First-principles data

With MACE-MPA-0 (machine-learned potential), we obtain for the Ge₄SiSn(010) surface (Cm) (4.1 Å thick hydrogen-passivated film) a surface energy referenced to the bulk and molecular H₂ of 0.238 J m-2.

With LDA, we obtain for the Ge₃Si₂Sn(010) surface (Cmc2₁) (10.5 Å thick hydrogen-passivated film) (remark: doubtful: it includes the strain energy of another functional's geometry) a surface energy referenced to the bulk and molecular H₂ of 0.065 J m-2.